Simulation summary

* PtNiSi (F-43m): RPA@r2SCAN formation energy -0.50 eV per atom
* Zn2CdHgS4 (P-42m): r2SCAN meta-GGA formation energy -0.74 eV per atom
* Ba2Al2Se5 (P-3m1): optB88-vdW formation energy -1.36 eV per atom
* Pt3AuAl8 (Pm-3m, cubic): HSE06 hybrid DFT formation energy -0.88 eV per atom